DFT results

PBEsol with spin-orbit coupling predicts that ML GeS (structure type: SnS) (subjected to +2% biaxial strain, after structural optimization of a polar input geometry) (remark: not checked against measurements) has a valence band maximum relative to the vacuum above (at 0.75 of the way from Γ to X) of -4.907 eV and a conduction band minimum relative to the vacuum above (at 0.80 of the way from Γ to Y) of -3.368 eV.
optB86b-vdW predicts that a parallel bilayer of GaS on H-MoTe2 in AbA BccB stacking (anion positions in capital letters, lowest plane first, strained to remove the lattice mismatch) (remark: not checked against measurements) has a valence band maximum relative to the vacuum above of -5.119 eV and a conduction band minimum relative to the vacuum above of -4.040 eV.
rev-vdW-DF2 with spin-orbit coupling predicts that a 4-layer stack of MoSi2N4 in AbBcBbA BcCaCcB CaAbAaC AbBcBbA stacking (stacking written from the bottom layer up, anion sites capitalized) (remark: not checked against measurements) has a valence band maximum relative to the vacuum above (at Γ) of -5.157 eV, a share of the valence band maximum on layer 1 from the bottom of 89 %, a share of the valence band maximum on layer 2 from the bottom of 11 %, a share of the valence band maximum on layer 3 from the bottom of 0.00 %, a share of the valence band maximum on layer 4 from the bottom of 0.00 % and a conduction band minimum relative to the vacuum above (at K) of -3.836 eV.
rev-vdW-DF2 predicts that a stack of α-In2Se3 (fourfold side down), α-In2Se3 (fourfold side up) and α-In2Se3 (fourfold side down) (bottom to top) in AbBcA CbAaC BcCaB stacking (stacking written from the bottom layer up, anion sites capitalized) (remark: not checked against measurements) has a valence band maximum relative to the vacuum above of -6.429 eV and a conduction band minimum relative to the vacuum above of -6.082 eV.
optB86b-vdW predicts that a 5-layer stack of WSe2 in AbA BcB CbC AcA CbC stacking (sites lettered from the bottom, anions in capitals) (remark: not checked against measurements) has a valence band maximum relative to the vacuum above of -5.065 eV and a conduction band minimum relative to the vacuum above of -3.989 eV.
PBEsol gives ML SnS (SnS structure) (subjected to -2% biaxial strain, after structural optimization of a polar input geometry) (remark: not checked against measurements; it has no polar well) a valence band maximum relative to the vacuum above of -4.400 eV and a conduction band minimum relative to the vacuum above of -3.265 eV.
HSE06 on r2SCAN+rVV10 geometries predicts that a 6-layer stack of H-MoTe2 in AbA BcB CaC AbA BcB CaC stacking (stacking written from the bottom layer up, anion sites capitalized) (remark: not checked against measurements) has a valence band maximum relative to the vacuum above (at K) of -5.208 eV, a share of the valence band maximum on layer 1 from the bottom of 0.00 %, a share of the valence band maximum on layer 2 from the bottom of 0.00 %, a share of the valence band maximum on layer 3 from the bottom of 0.00 %, a share of the valence band maximum on layer 4 from the bottom of 0.00 % and a share of the valence band maximum on layer 5 from the bottom of 1 %.
rev-vdW-DF2 with spin-orbit coupling predicts that a bilayer van der Waals heterostructure of SnS2 on HfS2 with parallel AbC AbC stacking (anion positions in capital letters, lowest plane first, strained to remove the lattice mismatch) (remark: not checked against measurements) has a valence band maximum relative to the vacuum above (at Γ) of -6.562 eV, a share of the valence band maximum on layer 1 from the bottom of 99 %, a share of the valence band maximum on layer 2 from the bottom of 1 %, a conduction band minimum relative to the vacuum above (at M) of -5.508 eV, a share of the conduction band minimum on layer 1 from the bottom of 55 % and a share of the conduction band minimum on layer 2 from the bottom of 45 %.
r2SCAN+rVV10 gives a 5-layer stack of MoS2 in AbA BcB AbA BaB AcA stacking (sites lettered from the bottom, anions in capitals) (remark: not checked against measurements) a valence band maximum relative to the vacuum above (at Γ) of -5.555 eV, a share of the valence band maximum on layer 1 from the bottom of 8 %, a share of the valence band maximum on layer 2 from the bottom of 35 %, a share of the valence band maximum on layer 3 from the bottom of 34 %, a share of the valence band maximum on layer 4 from the bottom of 18 % and a share of the valence band maximum on layer 5 from the bottom of 4 %.
rev-vdW-DF2 with spin-orbit coupling predicts that an antiparallel bilayer of H-WTe2 on H-MoTe2 in AbA BaB stacking (sites lettered from the bottom, anions in capitals, strained to a common lattice) (remark: not checked against measurements) has a valence band maximum relative to the vacuum above (at K) of -4.652 eV, a share of the valence band maximum on layer 1 from the bottom of 4 %, a share of the valence band maximum on layer 2 from the bottom of 96 %, a conduction band minimum relative to the vacuum above (at 0.57 of the way from Γ to K) of -3.968 eV, a share of the conduction band minimum on layer 1 from the bottom of 60 % and a share of the conduction band minimum on layer 2 from the bottom of 40 %.
PBEsol gives an In2S3 monolayer (α-In2Se3 prototype) (with -4% biaxial strain applied, after relaxing an initially polar structure, 4-fold metal sites below 6-fold metal sites) (remark: not checked against measurements; another form is lower than the polar one) a valence band maximum relative to the vacuum above of -6.747 eV and a conduction band minimum relative to the vacuum above of -5.574 eV.
optB86b-vdW predicts that a parallel bilayer of WSi2N4 on MoSi2N4 in AbBcBbA CaAbAaC stacking (sites lettered from the bottom, anions in capitals, strained to a common lattice) (remark: not checked against measurements) has a valence band maximum relative to the vacuum above of -5.325 eV and a conduction band minimum relative to the vacuum above of -3.940 eV.